{"formula": "C16TeS2", "sg": "P1", "xc": "diffusion Monte Carlo on cohesion (with LDA's fixed nodes, against r2SCAN+rVV10)", "ΔE_coh (DMC − DFT) [eV atom⁻¹]": -0.10}
{"formula": "SiB2CS2", "sg": "P3m1", "xc": "diffusion Monte Carlo on cohesion (with LDA's fixed nodes, against r2SCAN+rVV10)", "ΔE_coh (DMC − DFT) [eV atom⁻¹]": -0.13}
{"formula": "Cs2Se", "sg": "Pnma", "xc": "diffusion Monte Carlo on cohesion (with LDA's fixed nodes, against r2SCAN)", "ΔE_coh (DMC − DFT) [eV atom⁻¹]": 0.14}
{"formula": "SbPO4", "sg": "P4/nmm", "xc": "diffusion Monte Carlo on cohesion (with LDA's fixed nodes, against r2SCAN+rVV10)", "ΔE_coh (DMC − DFT) [eV atom⁻¹]": -0.13}
{"formula": "Sr3Al2O6", "sg": "I4/mmm", "xc": "diffusion Monte Carlo on cohesion (with LDA's fixed nodes, against r2SCAN)", "ΔE_coh (DMC − DFT) [eV atom⁻¹]": -0.02}
{"formula": "AlB3C3", "sg": "C2/m", "xc": "diffusion Monte Carlo on cohesion (with LDA's fixed nodes, against r2SCAN)", "ΔE_coh (DMC − DFT) [eV atom⁻¹]": -0.04}
{"formula": "BaBeSiO4", "sg": "P63", "xc": "diffusion Monte Carlo on cohesion (with LDA's fixed nodes, against r2SCAN+rVV10)", "ΔE_coh (DMC − DFT) [eV atom⁻¹]": -0.15}
{"formula": "antiferroelectric KCN", "xc": "diffusion Monte Carlo on cohesion (with LDA's fixed nodes, against r2SCAN)", "ΔE_coh (DMC − DFT) [eV atom⁻¹]": 0.03}
{"formula": "zinc-blende MgSe", "sg": "F-43m", "xc": "diffusion Monte Carlo on cohesion (with LDA's fixed nodes, against r2SCAN)", "ΔE_coh (DMC − DFT) [eV atom⁻¹]": -0.04}
{"formula": "SbBr2Cl9", "sg": "P-1", "xc": "diffusion Monte Carlo on cohesion (with LDA's fixed nodes, against r2SCAN+rVV10)", "ΔE_coh (DMC − DFT) [eV atom⁻¹]": -0.14}
{"formula": "SeBr2", "sg": "P42/mnm", "xc": "diffusion Monte Carlo on cohesion (with LDA's fixed nodes, against r2SCAN)", "ΔE_coh (DMC − DFT) [eV atom⁻¹]": -0.13}
{"formula": "LiBe4P3", "sg": "R-3m", "xc": "diffusion Monte Carlo on cohesion (with LDA's fixed nodes, against r2SCAN)", "ΔE_coh (DMC − DFT) [eV atom⁻¹]": -0.24}
{"formula": "CsSbO2", "sg": "C2/c", "xc": "diffusion Monte Carlo on cohesion (with LDA's fixed nodes, against r2SCAN)", "ΔE_coh (DMC − DFT) [eV atom⁻¹]": 0.02}
{"formula": "Sc2Se3", "sg": "R-3c", "xc": "diffusion Monte Carlo on cohesion (with LDA's fixed nodes, against r2SCAN)", "ΔE_coh (DMC − DFT) [eV atom⁻¹]": -0.05}
{"formula": "SbO2F", "sg": "P21/c", "xc": "diffusion Monte Carlo on cohesion (with LDA's fixed nodes, against r2SCAN)", "ΔE_coh (DMC − DFT) [eV atom⁻¹]": 0.11}
{"formula": "Sc3Zr3Si2P4S24Cl", "sg": "P1", "xc": "diffusion Monte Carlo on cohesion (with LDA's fixed nodes, against r2SCAN+rVV10)", "ΔE_coh (DMC − DFT) [eV atom⁻¹]": -0.21}
{"formula": "PON", "sg": "I212121", "xc": "diffusion Monte Carlo on cohesion (with LDA's fixed nodes, against r2SCAN+rVV10)", "ΔE_coh (DMC − DFT) [eV atom⁻¹]": -0.15}
{"formula": "Be3P2", "sg": "I41/acd", "xc": "diffusion Monte Carlo on cohesion (with LDA's fixed nodes, against r2SCAN)", "ΔE_coh (DMC − DFT) [eV atom⁻¹]": -0.30}
{"formula": "Mg3B6C8", "sg": "C2221", "xc": "diffusion Monte Carlo on cohesion (with LDA's fixed nodes, against r2SCAN)", "ΔE_coh (DMC − DFT) [eV atom⁻¹]": -0.08}
{"formula": "NaIO3", "sg": "R3c", "xc": "diffusion Monte Carlo on cohesion (with LDA's fixed nodes, against r2SCAN)", "ΔE_coh (DMC − DFT) [eV atom⁻¹]": -0.13}
{"formula": "LiScSi", "sg": "F-43m", "xc": "diffusion Monte Carlo on cohesion (with LDA's fixed nodes, against r2SCAN)", "ΔE_coh (DMC − DFT) [eV atom⁻¹]": -0.21}
{"formula": "TeO3", "sg": "R-3c", "xc": "diffusion Monte Carlo on cohesion (with LDA's fixed nodes, against r2SCAN)", "ΔE_coh (DMC − DFT) [eV atom⁻¹]": -0.38}
{"formula": "Rb6Ba2CaI12", "sg": "R-3", "xc": "diffusion Monte Carlo on cohesion (with LDA's fixed nodes, against r2SCAN)", "ΔE_coh (DMC − DFT) [eV atom⁻¹]": 0.08}
{"formula": "CaMg2N2", "sg": "P-3m1", "xc": "diffusion Monte Carlo on cohesion (with LDA's fixed nodes, against r2SCAN)", "ΔE_coh (DMC − DFT) [eV atom⁻¹]": -0.12}
{"formula": "B24C3O2", "sg": "Cm", "xc": "diffusion Monte Carlo on cohesion (with LDA's fixed nodes, against r2SCAN+rVV10)", "ΔE_coh (DMC − DFT) [eV atom⁻¹]": -0.23}
{"formula": "SrBC2", "sg": "Pnma", "xc": "diffusion Monte Carlo on cohesion (with LDA's fixed nodes, against r2SCAN+rVV10)", "ΔE_coh (DMC − DFT) [eV atom⁻¹]": -0.21}
{"formula": "β-Mg3As2", "sg": "P-3m1", "xc": "diffusion Monte Carlo on cohesion (with LDA's fixed nodes, against r2SCAN+rVV10)", "ΔE_coh (DMC − DFT) [eV atom⁻¹]": -0.23}
{"formula": "cubic BaCl2", "sg": "Fm-3m", "xc": "diffusion Monte Carlo on cohesion (with LDA's fixed nodes, against r2SCAN+rVV10)", "ΔE_coh (DMC − DFT) [eV atom⁻¹]": -0.09}
{"formula": "BaSc2Se4", "sg": "P2/m", "xc": "diffusion Monte Carlo on cohesion (with LDA's fixed nodes, against r2SCAN)", "ΔE_coh (DMC − DFT) [eV atom⁻¹]": -0.01}
{"formula": "AlSi4C4N", "sg": "P3m1", "xc": "diffusion Monte Carlo on cohesion (with LDA's fixed nodes, against r2SCAN)", "ΔE_coh (DMC − DFT) [eV atom⁻¹]": 0.05}
{"formula": "AlSi2C2N", "sg": "Cmc21", "xc": "diffusion Monte Carlo on cohesion (with LDA's fixed nodes, against r2SCAN+rVV10)", "ΔE_coh (DMC − DFT) [eV atom⁻¹]": -0.12}
{"formula": "K3BI6", "sg": "C2/m", "xc": "diffusion Monte Carlo on cohesion (with LDA's fixed nodes, against r2SCAN)", "ΔE_coh (DMC − DFT) [eV atom⁻¹]": 0.04}